Formula & Case & Theory & Remark & Lowest-energy charge state over the entire ZnO bandgap [e] \\
\hline
Al on Zn's site with added H near the interface of amorphous Al2O3 on ZnO(11-20) & d$_{int}$ = 2.3 Å (in ZnO, from interface #1) & r2SCAN & one site in one model; shallow levels aren't counted & 2 \\